Task: estimate the r2SCAN result for Al2Co3Si2 (space group Cmmm, no. 65).
Answer: net magnetic moment 0.07 μB/atom

Q: What does r2SCAN+U give for szomolnokite (FeSO4·H2O) (space group C2/c, no. 15)?
A: The net magnetic moment is 0.00 μB/atom.

Q: What does PBE give for Ge3LaPd (space group I4mm, no. 107)?
A: The volume is 20.7 Å³/atom.

Task: estimate the r2SCAN result for BiO6OsTc (space group P312, no. 149).
Answer: theoretical least direct gap 1.17 eV

Q: What does HSE06 give for KO5ScV3 (space group Pm, no. 6)?
A: The net magnetic moment is 0.00 μB/atom.

Task: estimate the HSE06 result for Cm2Zr3O9 (space group P1, no. 1).
Answer: theoretical band gap 4.31 eV

Q: What does r2SCAN give for CrK3Se4 (space group Fmm2, no. 42)?
A: The volume is 31.0 Å³/atom.

Q: What does PBE give for Cs2Na2SnSe4 (space group Ibam)?
A: The net magnetic moment is 0.00 μB/atom.